First-principles data

molybdenum oxydichloride (C2/m) | r2SCAN+rVV10 | density: 4.00 g/cm3 | E_compound − E_competing phases: -15 meV atom⁻¹ | E_coh per atom: 4.44 eV/atom | density of states at the Fermi level: 0.41 per eV per atom; vs lab value: density 3.9 g/cm³ (monoclinic)
TlAgLi2 (F-43m) | r²SCAN | density: 7.45 g/cm3 | E_compound − E_competing phases: -1 meV atom⁻¹ | E_coh per atom: 2.25 eV/atom | density of states at the Fermi level: 0.31 per eV per atom